DFT results

Task: estimate the a learned potential, on a structure that the potential relaxed and DFT didn't result for Na2PtP (space group No. 160).
Answer: volume by a learned potential, on a structure that it relaxed and DFT didn't 18.62 Å³ per atom, formation energy by a learned potential, on a structure that it relaxed and DFT didn't -0.390 eV per atom and energy above rivals by a learned potential, on a structure that it relaxed and DFT didn't 101 meV per atom

Task: estimate the a learned potential, on a structure that the potential relaxed and DFT didn't result for Na2H2SO5 (space group No. 31).
Answer: volume by a learned potential, on a structure that it relaxed and DFT didn't 11.28 Å³ per atom, formation energy by a learned potential, on a structure that it relaxed and DFT didn't -1.760 eV per atom and energy above rivals by a learned potential, on a structure that it relaxed and DFT didn't 29 meV per atom

Task: estimate the a learned potential, on a structure that the potential relaxed and DFT didn't result for Sr2MgMoN4 (space group No. 152).
Answer: volume by a learned potential, on a structure that it relaxed and DFT didn't 16.51 Å³ per atom, formation energy by a learned potential, on a structure that it relaxed and DFT didn't -0.945 eV per atom and energy above rivals by a learned potential, on a structure that it relaxed and DFT didn't -9 meV per atom

Q: What does a learned potential, on a structure that the potential relaxed and DFT didn't give for Li9Cd5Sn2As6 (space group P-4m2)?
A: The volume by a learned potential, on a structure that it relaxed and DFT didn't is 20.10 Å³ per atom, the formation energy by a learned potential, on a structure that it relaxed and DFT didn't is -0.517 eV per atom and the energy above rivals by a learned potential, on a structure that it relaxed and DFT didn't is 52 meV per atom.

Task: estimate the a learned potential, on a structure that the potential relaxed and DFT didn't result for SrPtC3 (space group No. 191).
Answer: volume by a learned potential, on a structure that it relaxed and DFT didn't 14.75 Å³ per atom, formation energy by a learned potential, on a structure that it relaxed and DFT didn't -0.311 eV per atom and energy above rivals by a learned potential, on a structure that it relaxed and DFT didn't -2 meV per atom

Q: What does a learned potential, on a structure that the potential relaxed and DFT didn't give for Y2WOs3Al8 (space group Cmcm)?
A: The volume by a learned potential, on a structure that it relaxed and DFT didn't is 16.80 Å³ per atom, the formation energy by a learned potential, on a structure that it relaxed and DFT didn't is -0.480 eV per atom and the energy above rivals by a learned potential, on a structure that it relaxed and DFT didn't is 85 meV per atom.

Task: estimate the a learned potential, on a structure that the potential relaxed and DFT didn't result for ZrSnH (space group Cmcm).
Answer: volume by a learned potential, on a structure that it relaxed and DFT didn't 16.64 Å³ per atom, formation energy by a learned potential, on a structure that it relaxed and DFT didn't -0.348 eV per atom and energy above rivals by a learned potential, on a structure that it relaxed and DFT didn't 216 meV per atom

Task: estimate the a learned potential, on a structure that the potential relaxed and DFT didn't result for FeNbTe (space group No. 62).
Answer: volume by a learned potential, on a structure that it relaxed and DFT didn't 16.25 Å³ per atom, formation energy by a learned potential, on a structure that it relaxed and DFT didn't 0.052 eV per atom and energy above rivals by a learned potential, on a structure that it relaxed and DFT didn't 402 meV per atom